[ωB97M-V/SMD//B3LYP-D4 with no outer waters] aqueous species La(NH3)(H2O)7³⁺, square antiprismatic, singlet: intrinsic atomic orbital charge on La = 1.80 e, intrinsic atomic orbital charge on the ammonia ligand = 0.17 e, mean intrinsic atomic orbital charge per water ligand = 0.15 e, intrinsic atomic orbital charge on the most positive H = 0.431 e
[ωB97M-V/SMD//B3LYP-D4 with no outer waters] [LaCl(H2O)7]²⁺ dissolved in water, square antiprismatic, singlet: intrinsic atomic orbital charge on La = 1.66 e, intrinsic atomic orbital charge on the Cl ligand = -0.65 e, mean intrinsic atomic orbital charge per water ligand = 0.14 e, intrinsic atomic orbital charge on the most positive H = 0.429 e
[ωB97M-V/SMD//B3LYP-D4 with no outer waters] aqueous [La(C2O4)(H2O)7]⁺, capped square antiprismatic, singlet, ligand bound by 2 carboxyl O; ligand, in any protonation state: oxalate: intrinsic atomic orbital charge on La = 1.67 e, intrinsic atomic orbital charge on the oxalate ligand = -1.58 e, mean intrinsic atomic orbital charge per water ligand = 0.13 e, intrinsic atomic orbital charge on the most positive H = 0.425 e